LDA predicts that the strontium palladium oxide SrPdO3 in C2/m ((010)-plane biaxial strain: +1%) has a volume of 13.0 Å³ per atom.
PET-OMat-S (machine-learned potential) gives SiGeO4 in Cc (+0.8% biaxial strain in the (001) plane) an energy relative to the unstrained cell of 0.502 meV/atom and a mean in-plane stress, positive in tension of 0.610 GPa.
WC predicts that the Ba-Ni compound BaNi3 in R-3m has a density of states within about 0.2 eV of the Fermi level of 0.962 states/eV per atom and a mean Fermi velocity of 2.695 10⁵ m/s.
HSE06+D3(BJ) gives the radium aluminum bromide RaAl2Br6 in R3 a volume of 35.2 Å³ per atom.